Computed values

sulfur vacancy with an added nitrogen atom near the interface of amorphous Al2O3 deposited on monolayer MoS2, 1.5 Å into the monolayer MoS2 from interface 1 by HISS (remark: one site in one model; a broken-symmetry spin state; not checked against measurements) → binding energy (positive if bound) relative to a free N atom (charge -1 before and after) 5.72 eV